compound  space group  system  theory  remark  result
TiI4(ads) → TiI3(ads) + I(ads) on C54 TiSi2(111) (Si termination, N(CH3)2 precoverage 3.7 nm⁻²)  -  simulation cell of 1.36 nm² in the surface plane  rev-vdW-DF2  this method missed its lab check on clean surfaces' barriers; the surface itself rearranges; the layer rearranges into a higher form than its reference, and a lower one may exist  activation barrier relative to the adsorbed reactant 1.31 eV; apparent activation energy relative to the gas-phase reactant 0.52 eV
heterobilayer of PtSSe over HfS2, stacked AbC BaC, with atomic planes Se, Pt, S from the bottom up in the upper layer  -  site letters run upward, cations lowercase and anions uppercase, layers constrained to equal in-plane lattice constants  HSE06 on r²SCAN+rVV10 geometries  not checked against measurements  calculated bandgap 1.14 eV
the reaction C2H4* → CH2CH* + H* on Si/Ti-terminated Ti5Si3(0001)  -  -  optB88-vdW//rev-vdW-DF2  not checked against measurements; the program warned about an electronic state  reaction energy relative to isolated adsorbed species, without coadsorbate interactions -0.98 eV
CdF2(111) facet  -  reaction Cd(acac)* + F* → Cd vacancy + CdF(acac)(g) at a top Cd atom (originally bonded to 7 F), lateral cell area of 1.50 nm²  HSE06-D3(BJ)//r²SCAN+rVV10  not checked against measurements  desorption energy of the volatile etch product 3.92 eV
first intermediate in the aqueous cleavage of the Si-O bond of SiF3-OSn(OH)3 (a cluster model of a silicate of Sn) by HF2⁻  -  3 further explicit waters, etchant at 1 mol/L, associative path; at this point: adduct  ωB97M-V/SMD//B3LYP-D4  -  WBI(Si–O_leaving) 0.80; IAO partial charge of the central Si 2.01 e; IAO atomic charge on the departing O atom -1.06 e
monoclinic ZrO2  P2_1/c, #14  Tc_{Zr} defect, overall spin moment 1 μB when the defect charge is -2, 2 μB when it is -3  HSE  the spin is unsure; a lower electronic state was found; one charge is never the lowest (negative U); one vibration describes it poorly; such values missed their lab check  Huang–Rhys factor S for relaxation in charge state -2 from the geometry of charge state -3 64; effective harmonic phonon energy of the q = -2 potential energy curve in the -2/-3 configuration coordinate diagram 25 meV; effective harmonic phonon energy of the q = -3 potential energy curve in the -2/-3 configuration coordinate diagram 26 meV
WZ AlN(0001) between (0001)-oriented ruthenium plates with no voltage across them  -  8 cation planes thick, hcp Ru strained to fit the film, abrupt single-domain model, with 1 N added for each outermost cation at its top interface, at the bottom electrode  PBEsol with a finer k-mesh on r²SCAN+rVV10 geometries  the same calculation in r2SCAN+rVV10 missed its lab check; includes any change in the interface's bonding  ferroelectric modulation of the electron barrier height (polarisation away from minus towards the electrode) -0.05 eV
ordered Hf0.5Zr0.5O2  Cmmm, #65  Re_{Hf} defect  r²SCAN  -  minimum Re–O interatomic distance in charge state -3 2.04 Å; displacement of Re from the lattice site in charge state -3 0.24 Å
gaseous SiCpCl2  -  name: dichloro(cyclopentadienyl)silicon  G0W0@ωB97X-D3(BJ)//ωB97X-D3(BJ)  not checked against measurements  binding energy of occupied level 1, counted from the highest, with levels of like energy grouped 8.8 eV; binding energy of occupied level 2, counted from the highest, with levels of like energy grouped 8.9 eV; binding energy of occupied level 3, counted from the highest, with levels of like energy grouped 10.5 eV; binding energy of occupied level 4, counted from the highest, with levels of like energy grouped 10.7 eV; binding energy of occupied level 5, counted from the highest, with levels of like energy grouped 11.8 eV; binding energy of occupied level 6, counted from the highest, with levels of like energy grouped 12.1 eV
non-crystalline In-Zn oxide of metal composition In:Zn = 1:5  -  In atom (bonded to 5 O; 3.06 Å from the defect) at interstitial H (charge -1; as H on metal; nearest metals Zn at 1.7 Å, Zn at 1.7 Å, Zn at 2.1 Å, Zn at 2.6 Å and In at 3.1 Å)  r²SCAN  not checked against measurements; a learned potential made the glass; usually not the lowest form at this charge; without the cell's charged background, about 0.2 eV higher per unit of positive charge; with the core hole its sign may differ  initial-state In 1s core-level shift (CLS) from the mean In binding energy in the defect-free film -0.20 eV; initial-state chemical shift of the In 1s XPS binding energy from the same atom's defect-free value -0.26 eV
amorphous In-Ga-Zn oxide (In:Ga:Zn = 2:3:1)  -  O atom (neighbours Ga at 1.86 Å (which has 5 O), Ga at 1.87 Å (4 O), Ga at 1.93 Å (5 O)), defect-free, quenched sample 4  r²SCAN ΔSCF  not checked against measurements; a learned potential made the glass  O 1s XPS binding energy shift vs. the mean over O atoms in the defect-free film 0.89 eV
baddeleyite-type HfO2  -  Nb_{Hf} defect, defect charge of +1  PBEsol (partly with r²SCAN force constants) + T-matrix  not checked against measurements; the defect's scattering is probably a little low; a charged defect's resonance can depend on the cell's size; the host's anharmonic force constants fit less well than usual  lowest resonance frequency of phonon scattering from scattering phase shifts, sharp and broad resonances alike 6.3 THz
CHOH–MoSi2(110) adsorption system (tetragonal substrate, molybdenum/silicon surface termination)  -  -  r²SCAN+rVV10//rev-vdW-DF2  the same calculation in rev-vdW-DF2 missed its lab check  formation energy (gas-phase references: CH4, H2O, H2) 1.53 eV
a Ge vacancy near the interface of Al2O3 on Ge(001)  -  3.3 Å into the Ge from interface 1, the upper (001) face of Ge against Al2O3, at a site bonded to 4 Ge  HSE  one site in one model; the defect moves or rebonds away from this site; its rebonding leaves an atom further out short of a bond; not converged with the cell's size; a charge may be bound only by the small cell; this method missed its lab check; includes rebonding  vertical charge transition level above the Ge VBM (charge -1 → -2) 0.70 eV; reorganization energy in the final charge state, q = -1 → -2 0.22 eV; vertical charge transition level above the Ge VBM (charge -2 → -1) -0.17 eV; reorganization energy in the final charge state, q = -2 → -1 0.65 eV; offset ΔQ of the potential energy minima in the configuration coordinate diagram, -1/-2 23.3 amu^½ Å
Si(111) with every top Si atom bearing a single H  -  etch step (*Si)SiBr3 + Br(g) → *Si• + SiBr4(g) (Br• breaking the last Si-Si back bond; once the site has reacted with 2 HBr), lateral cell area of 1.15 nm²  r²SCAN+rVV10  this method missed its lab check on barriers; semilocal DFT tends to lower or remove radicals' barriers; the path was followed in a higher electronic state; without the halogen atom's spin-orbit coupling  TS energy relative to separated reactants 0.22 eV
TaSi2  P6_222, #180  freestanding 2.4-nm-thick (0001)-oriented thin film, number of atomic layers N = 11  RPBE on rescaled r²SCAN geometries  this method missed its lab check on elements' work functions  electron work function 4.10 eV
the reaction SiH2I2* → SiH2I* + I* on Si-terminated NbSi2(10-12) precovered with 7.8 CH3O per nm²  -  1.53 nm² cell  optB88-vdW//rev-vdW-DF2  not checked against measurements; the surface itself rearranges; it may split as it lands; the layer rearranges into a higher form than its reference, and a lower one may exist; an adsorbed state may be short-lived  reaction energy relative to isolated adsorbed species, without coadsorbate interactions 1.00 eV
non-crystalline In-Zn oxide of metal composition In:Zn = 1:1  -  O atom (bonded to 2 In and 1 Zn; 3.52 Å from the defect) at an O vacancy holding one H (charge +1; as H on metal; the missing O was bonded to 3 In; nearest metals In at 1.9 Å, In at 2.3 Å, In at 2.6 Å, Zn at 3.3 Å and Zn at 3.3 Å)  r²SCAN  not checked against measurements; a learned potential made the glass; includes a lasting rearrangement of the glass; without the cell's charged background, about 0.2 eV higher per unit of positive charge; with the core hole its sign may differ  initial-state O 1s core-level shift (CLS) from the mean O binding energy in the defect-free film -0.38 eV; initial-state chemical shift of the O 1s XPS binding energy from the same atom's defect-free value -0.18 eV
polar Pca2₁ phase of HfO2 with 12.5 cat.% Sc and compensating vacancies on 3.12% of O sites  -  polar-phase (111) in-plane lattice, ε_∥ = 0%, this phase in its lowest-energy epitaxial orientation, single quasirandom Hf28Sc4O62 supercell  r²SCAN  not checked against measurements  shortest pseudocubic lattice parameter 5.046 Å; intermediate pseudo-cubic cell parameter 5.081 Å; longest edge of the pseudocubic cell 5.213 Å
β-phase Si3N4(0001) at coverages of 6.0 NH2 nm⁻² and 6.0 NH nm⁻²  -  reaction Si-N-H* + AlCl3 → Si-N-AlCl2* + HCl (next cycle's ligand exchange; following N-H* + SiCl4 → N-SiCl3* + HCl and then N-SiCl3* + NH3 → N-SiCl2(NH2)* + HCl and then N-SiCl2(NH2)* + NH3 → N-SiCl(NH2)2* + HCl and then N-SiCl(NH2)2* + NH3 → N-Si(NH2)3* + HCl; the grafted Si is bonded to one NH of the surface), periodic cell with a 1.50 nm² cross section  transition-state theory on HSE06-D3(BJ)//r²SCAN+rVV10 with a CCSD(T) cluster correction  r2SCAN+rVV10 missed its lab check on barriers; the products lie above the transition state  log10 of the first-order rate constant in s⁻¹ for barrier crossing from the adsorbed state at 100 °C 0.8; log10 of the first-order rate constant in s⁻¹ for barrier crossing from the adsorbed state at 200 °C 3.2; log10 of the first-order rate constant in s⁻¹ for barrier crossing from the adsorbed state at 300 °C 4.8; log10 of the first-order rate constant in s⁻¹ for barrier crossing from the adsorbed state at 400 °C 5.9
Ir(cyclo-CCHCHCHCH)(CO)2* → Ir(CO)2* + cyclo-CCHCHCHCH* on Ir(100)  -  -  RPBE//rev-vdW-DF2  an adsorbate's ring lies on the surface, and has nearly left its metal  activation barrier relative to the adsorbed reactant 0.72 eV
Al(CH3)BrCl adsorbed on Al-terminated D023-ZrAl3(110)  -  -  RPBE//rev-vdW-DF2  the same calculation in rev-vdW-DF2 missed its lab check  adsorption energy, with more negative values meaning stronger binding -1.15 eV; ΔE_f (vs. Al(s), HBr(g), CH4(g), HCl(g), H2(g)) -2.57 eV
interstitial H2 in an amorphous In–Ga–Zn oxide with atomic ratio In:Ga:Zn = 2:2:1  -  sites beside voids, averaged  HSE06 (relaxed in HSE06)  a learned potential made the glass; not checked against measurements  lowest single-jump migration energy E_m of H2 (charge 0) 0.62 eV
wurtzite AlN  -  Hf_{Al} defect, overall spin moment 0 μB when the defect charge is +1, 1 μB when it is 0  DD-r²SCAN  -  (+1/0) defect level above the top of the valence band 5.43 eV; (+1/0) defect level below the bottom of the conduction band 1.22 eV